Calculated properties

## single Ar atom inserted into amorphous Ru₅₀Ta₅₀, in one cell, at the most stable site, with nearby atoms Ta 2.55, Ru 2.63, Ta 2.64, Ta 2.76, Ru 2.89, Ta 2.90, Ta 3.24 Å away, without zero-point energy
RPBE on rescaled r2SCAN geometries results
remark: not checked against measurements; a most stable site has a host atom moved to another place, and a lower one may have been missed; a learned potential made the glass
solution energy at the most stable site (per atom, from Ar gas): 6.54 eV

## In-Ga-Zn oxide (amorphous, 2:1:3 metal atomic ratio), Zn atom (bonded to 4 O and 1 H; to 4 O without the defect; 1.69 Å from the defect) at interstitial H (charge -1; as H on metal; nearest metals Zn at 1.7 Å, Zn at 1.7 Å, Zn at 2.6 Å, Zn at 2.7 Å and Zn at 3.0 Å)
r2SCAN meta-GGA results
remark: such values missed their lab check; a learned potential made the glass; usually not the lowest form at this charge; includes a lasting rearrangement of the glass
quadrupole coupling C_Q of ⁶⁷Zn: -17.0 MHz
field-gradient asymmetry η: 0.73

## bare RuO2(110), ordered monolayer of the thiol C6H6S (R-SH → RS* + H*, R = phenyl, H* on a surface anion), 2.55 molecules per nm², 1 per cell
rev-vdW-DF2 results
remark: this kind of calculation missed its lab check; r2SCAN+rVV10's magnetism here may be an artefact; such tilts were far too large; without spin, though the layer may be magnetic
tilt of the tails from the surface normal: 54 degrees

## surface obtained by adding 2.8 S atoms per nm² to bare Cu(110), recoil ejection of S from the surface, kick along the outward normal to the S atom, which has 5 S-Cu bonds to the surface and is outermost, 0.72 nm² cell at 0 K
PBEsol on r2SCAN geometries results
remark: the same calculation in r2SCAN missed its lab check on differences between elements' cohesive energies
frozen-atom removal energy (to take neutral S far away with every atom frozen): 5.63 eV

## bilayer van der Waals heterostructure of MgBr₂ on SnSe₂ with parallel AbC BcA stacking, sites lettered from the bottom, anions in capitals, strained to a common lattice
rev-vdW-DF2 results
remark: not checked against measurements; sensitive to the choice of valence shells
energy relative to AbC AbC stacking: 5.36 meV per unit cell
interlayer spacing between the facing atomic planes: 3.246 Å

## α-quartz SiO₂(0001) bearing 9.7 nm⁻² geminal silanols, OH-to-F exchanged at 6.3 nm⁻², one impact of a neutral 50 eV Ar atom, incident along the normal, aimed at a point 0.1 Å from the highest Si atom, on a line that passes 1.10 Å from F 0.1 Å above the top and 1.50 Å from O 0.4 Å below the top, slab at 0 K, depths below the host's highest atom, negative above it
r2SCAN molecular dynamics results
remark: one trajectory, not a mean
kinetic energy of the slab (at 27.9 fs): 31.45 eV
kinetic energy of the slab (at 47 fs): 24.58 eV
kinetic energy of the slab (at 68 fs): 16.96 eV
kinetic energy of the slab (at 92 fs): 17.29 eV
kinetic energy of the slab (at 141.5 fs): 16.37 eV
kinetic energy of the slab (at 165.5 fs): 14.13 eV

## BiSbTe₃ (space group P2/m), point defect As_Bi, an ordered alloy, with the pure elements as reservoirs
HSE06 hybrid DFT results
remark: an unsure finite-size correction; not checked against measurements
formation energy with Fermi level in mid gap: 0.76 eV
most stable charge with Fermi level in mid gap: 0.00 e
formation energy with Fermi level at valence band top (charge 0): 0.76 eV

## a-Ga-Zn-O (cation ratio Ga:Zn = 1:5), O atom (bonded to 4 Zn; 3.17 Å from the defect) at an O vacancy holding one H (charge +1; as H on metal; the missing O was bonded to 4 Zn; nearest metals Zn at 1.6 Å, Zn at 2.0 Å, Zn at 2.1 Å, Zn at 2.9 Å and Zn at 3.5 Å)
LAK on r2SCAN geometries results
remark: such values missed their lab check; a learned potential made the glass
quadrupole coupling C_Q of ¹⁷O: -2.70 MHz

## SnS-type single-layer PbSnSSe (top sublayer Sn + Se, bottom sublayer Pb + S), in a form with no polar shift, on the polar form's lattice
HSE06 on r2SCAN+rVV10 geometries results
remark: not checked against measurements
energy relative to the polar form: 6.29 meV per 4-atom cell

## LiF(100), ligand transfer F* + HCOOH → HCOO* + HF, which hands HCOO to a top Li atom (originally bonded to 5 F), 1.18 nm² cell
r2SCAN+rVV10 results
remark: not checked against measurements
adsorption energy before reaction (negative if bound): -0.66 eV

## tetragonal SrTiO₃ (space group I4/mcm), point defect Co_Ti, charge -1, spin 2, about C1 symmetry, nucleus: Ti with 6 O at 1.84 to 2.04 Å, 3.87 Å from the atom with the most spin, mean of 3 alike
r2SCAN on HSE06 geometries results
remark: hardly checked against measurements for such a metal; the ground state is unsure; some of the distortion may be the host's own; in a test radical the isotropic part was over 25% off the all-electron value
isotropic ⁴⁷Ti hyperfine coupling a: -2.01 MHz
axial ⁴⁷Ti hyperfine coupling b (A∥ = a + 2b): -0.29 MHz

## Ge(100)-(2×1) slab with one H per dimer atom, after 0.8 HF molecules per nm² are adsorbed, 1.28 nm² cell
r2SCAN+rVV10 results
remark: a rebuilt layer, which a real surface needn't reach; from a provisional projection
mean H-Ge ICOHP (added H bonded to 1 Ge): -5.94 eV
mean H-Ge bond order ICOBI (added H bonded to 1 Ge): 0.94

## a-In-Zn-O (cation ratio In:Zn = 2:1), O atom (of a hydroxyl; neighbours In at 2.18 Å (which has 5 O), In at 2.30 Å (6 O), In at 2.63 Å (6 O); H at 0.978 Å; 0.98 Å from the defect) at interstitial H (charge +1; as a hydroxyl; nearest metals Zn at 2.7 Å, In at 2.7 Å, In at 2.9 Å, Zn at 3.0 Å and In at 3.2 Å), 1 eV broadening, energy scale calibrated to ZnO's measured peak
r2SCAN with half a core hole results
remark: not checked against measurements; a learned potential made the glass
peak cross-section of the O K-edge absorption (1st of 2 peaks): 0.77 Mb
peak cross-section of the O K-edge absorption (2nd of 2 peaks): 1.46 Mb

## zinc-blende InP (space group F-43m), Sn on In's site next to a vacancy of P, charge +1, spin 1/2, about Cs symmetry, nucleus: In with 4 P at 2.55 to 2.58 Å, 4.22 Å from the atom with the most spin, mean of 2 alike
HSE06 hybrid DFT results
remark: this charge is never the stable one; the isotropic part lacks core polarization
principal ¹¹⁵In hyperfine value (smallest in size): 79.8 MHz
principal ¹¹⁵In hyperfine value (middle in size): 81.1 MHz
principal ¹¹⁵In hyperfine value (largest in size): 96.5 MHz

## layered hexagonal (held flat) GaN with Zn on 8.33% of the cation sites and Zr on 8.33% of the cation sites, clamped to the wurtzite phase's (0001) plane at 0% biaxial strain, one quasi-random Ga40Zn4Zr4N48 cell
r2SCAN+rVV10 results
remark: not checked against measurements
lattice constant a: 3.224 Å
lattice constant c: 5.019 Å

## intermediate (IM) formed from NbF₅ and GeH₂ en route to the insertion product Nb(GeH₂F)F₄ in the gas phase, singlet, with both the old and the new bonds
r2SCAN-D4//ωB97X-D3(BJ) results
remark: not checked against measurements
enthalpy at 298 K relative to the separated reactants: -98.9 kJ/mol

## In-Ga-Zn oxide (amorphous, 1:3:2 metal atomic ratio), O atom (bonded to 2 Ga and 2 Zn; 2.23 Å from the defect) at an O vacancy with one H 3.9 Å away (charge -1; as H on metal; the missing O was bonded to 1 Ga and 3 Zn; the metals nearest to the vacant site are Ga at 1.6 Å, Zn at 1.6 Å, Ga at 2.0 Å, Ga at 3.2 Å and Ga at 3.3 Å)
r2SCAN meta-GGA results
remark: such values missed their lab check; a learned potential made the glass; it may ionize in a larger cell; metals trap two of the electrons, and in HSE06 such forms are almost never as stable as charge +1
quadrupole coupling C_Q of ¹⁷O: 3.55 MHz
field-gradient asymmetry η: 0.83

## gas-phase dissociative electron attachment e⁻ + CuCp(NH3) → Cu(NH3)⁻ (as loosely held pieces) + Cp
B2GP-PLYP-D3(BJ)//ωB97X-D3(BJ) results
remark: not checked against measurements
thermochemical threshold energy at 0 K: 2.59 eV

## N on Al₃Ti(110), Al-terminated and precovered with 10.7 N adatoms/nm², 1.4 nm² cell
optB88-vdW//rev-vdW-DF2 results
remark: the same calculation in rev-vdW-DF2 missed its lab check on clean surfaces; the surface itself rearranges
formation energy (against NH3(g) and H2(g)): -1.63 eV
change in adsorption energy from the clean surface (positive if weaker): -0.94 eV

## hexagonal GeO₂, (F_O + Hf_Ge) complex, charge +1, atom: O with 1 Ge at 1.74 Å and 1 Hf at 1.89 Å, 1.9 Å from the defect
r2SCAN ΔSCF results
remark: such values missed their lab check
core-level O 1s binding-energy shift (relative to the perfect crystal): 0.00 eV
initial-state part of the O 1s shift (relative to the perfect crystal): 0.13 eV
final-state (screening) part of the O 1s shift (relative to the perfect crystal): -0.13 eV

## initially bare Si(100), with buckled dimers (p(2×2)), after adsorbing 3.4 I per nm², 1.18 nm² cell
HSE06//r2SCAN+rVV10 results
remark: r2SCAN+rVV10 missed its lab check on level shifts
highest occupied level of the slab's upper half (relative to vacuum): -5.70 eV
lowest unoccupied level of the slab's upper half (relative to vacuum): -4.61 eV

## a bilayer of GaSe-type GaInSe2 (Se-Ga-In-Se from the bottom) on SnSe2 sliding from AbC AbbA to AbC BccB stacking, sites lettered from the bottom, anions in capitals, strained to a common lattice
rev-vdW-DF2 results
remark: not checked against measurements
lattice constant: 3.871 Å
change in the electrostatic potential step (vacuum above minus below): 12.4 mV
switchable 2D polarization (half the magnitude of the change in the vertical dipole per area): 0.055 pC/m

## a-In-Zn-O (cation ratio In:Zn = 1:2), O atom (bonded to 2 In and 2 Zn; 3.00 Å from the defect) at interstitial H (charge -1; as H on metal; nearest metals Zn at 1.8 Å, In at 2.0 Å, Zn at 2.8 Å, Zn at 3.0 Å and In at 3.0 Å)
r2SCAN meta-GGA results
remark: not checked against measurements; a learned potential made the glass; usually not the lowest form at this charge; without the cell's charged background, about 0.2 eV higher per unit of positive charge; with the core hole its sign may differ
initial-state O 1s binding-energy shift (relative to its element's mean in the defect-free film): -0.26 eV
initial-state O 1s binding-energy shift (relative to the same atom without the defect): -0.23 eV

## a-In-Zn-O (cation ratio In:Zn = 5:1), O atom (bonded to 4 In at 2.14 to 2.43 Å), defect-free, quenched sample 7
LAK on r2SCAN geometries results
remark: such values missed their lab check; a learned potential made the glass
quadrupole coupling C_Q of ¹⁷O: -2.50 MHz

## amorphous InGaZnO₄ with a surface OH density of 6.9 nm⁻², C atom (in C6H17HfN2O; bonded to 2 H, N and C; C-N 1.46 Å, C-C 1.53 Å) of the adsorbed product of the step O-Hf(NEtMe)3* + H2O → O-Hf(NEtMe)2(OH)* + HNEtMe (earlier: Hf(NEtMe)4 binds at O-H and loses NEtMe as HNEtMe), coverage 0.86 per nm²
HSE06 ΔSCF on r2SCAN+rVV10 geometries results
remark: not checked against measurements; one small patch, and a learned potential made the glass; the surface is metastable, as it has a lower form; the product may have lower forms
core-level C 1s binding-energy shift (relative to C bonded to 2 H, N and C in gaseous Hf(NEtMe)4): -1.10 eV

## Au (space group Fm3̄m), vacancy-assisted Ir migration, on Au's site, paired with a vacancy of Au
optB86b-vdW on r2SCAN geometries results
remark: the same calculation in r2SCAN missed its lab check on differences between solutes
activation energy of diffusion with equilibrium vacancies: 2.14 eV
activation energy of diffusion at a fixed vacancy concentration: 1.53 eV

## bare, unpassivated (101) surface of the anatase polymorph of TiO₂, C atom (in C9H21O3Ti; bonded to H, O and 2 C; C-O 1.45 Å, C-C 1.51 to 1.52 Å; one of 2 alike) of the adsorbed product of the step Ti(OiPr)4 → Ti(OiPr)3* + OiPr*, coverage 0.86 per nm²
HSE06 ΔSCF on r2SCAN+rVV10 geometries results
remark: not checked against measurements; the product may have lower forms
core-level C 1s binding-energy shift (relative to C bonded to H, O and 2 C in gaseous Ti(OiPr)4): 0.22 eV

## clean Rh(111) surface, surface Rh atom (bonded to 9 Rh, and to Cl of the adsorbate; level with the adsorbate-free surface's top heavy atom; one of 4 alike) beside intact adsorbed WOCl4, coverage 1.01 per nm²
PBEsol ΔSCF on r2SCAN+rVV10 geometries results
remark: its lab check passed, but had no case like this; partly dissociated, with a bond stretched by over 18%; at best metastable, as a reacted form is lower
core-level Rh 3d5/2 binding energy (from the Fermi level, calibrated to one measured line): 306.85 eV
core-level Rh 3d5/2 binding-energy shift (relative to the substrate's own line): -0.36 eV

## wurtzite GaN, (B_Ga + Mn_Ga) complex, charge +1, C1 symmetry, local vibrational mode: the 6th highest of 10, mostly of atoms other than the defect's B, in a phonon gap
r2SCAN meta-GGA results
share of the mode's kinetic energy (on an N 1.67 Å from the defect's B, the lower in share of 2 such): 0.06

## GaSb (F-43m) with Si on 3.12% of the Ga sites (5.5×10²⁰ cm⁻³), periodic array of neutral dopants, at the undoped r2SCAN+rVV10 lattice, no spin-orbit coupling
LAK on r2SCAN geometries results
remark: not checked against measurements; the sampled k-points may miss some valleys
Fermi level above the conduction band edge: 0.430 eV

## initially bare rutile SnO₂(110) surface at HBr coverage of 7.0 nm⁻², 1.29 nm² cell
r2SCAN+rVV10 results
remark: a rebuilt layer, which a real surface needn't reach; sensitive to the slab's thickness
mean Bader charge before the modification (surface Sn bonded to 1 Br of the added atoms): 2.55 e
mean Bader charge after the modification (surface Sn bonded to 1 Br of the added atoms): 2.50 e
mean length of the intact back bonds to O before the modification (surface Sn bonded to 1 Br of the added atoms): 2.081 Å
mean length of the intact back bonds to O after the modification (surface Sn bonded to 1 Br of the added atoms): 2.055 Å

## the reaction CH3C(CH3)CH3* → CH3C(CH2)CH3* + H* on Al-terminated NiAl(100)
r2SCAN+rVV10//rev-vdW-DF2 results
remark: the same calculation in rev-vdW-DF2 missed its lab check
activation barrier from the adsorbed reactant: 1.10 eV